InGaZnO4 in the amorphous state, In atom (bonded to 5 O at 2.08 to 2.21 Å), undefected host, quenched structure no. 7 by r2SCAN with semicore states (remark: such values missed their lab check, which had only other elements; a learned potential made the glass) → quadrupole coupling C_Q of ¹¹⁵In 322 MHz